compound; symmetry; case; functional; atomic volume [Å^3/atom]
Ta₃WC₄; C2/m, no. 12; ordered, space group C2/m, 46% unlike pairs; LDA; 10.7